Calculated properties

the reaction 1/2 [Al(CH3)2Cl]2(g) + 1/4 [CuCl]4(g) → Cu(s) + Al(CH3)Cl2(g) + CH3(g) by ωB97M(2) with measured sublimation enthalpies (remark: the same calculation in ωB97M-V missed its lab check) → enthalpy change of the reaction at 298 K 1.60 eV
zinc-blende SiGe (F-43m), interstitial Zn, an ordered alloy, charge +1, spin 1/2, about Td symmetry, nucleus: Ge with 4 Si at 2.40 to 2.47 Å and 1 Zn at 2.83 Å, 2.83 Å from the atom with the most spin, mean of 6 alike by hybrid DFT (HSE06) (remark: the isotropic part lacks core polarization) → isotropic ⁷³Ge hyperfine constant -13.1 MHz, ⁷³Ge axial hyperfine parameter b (defined by A∥ = a + 2b) -0.32 MHz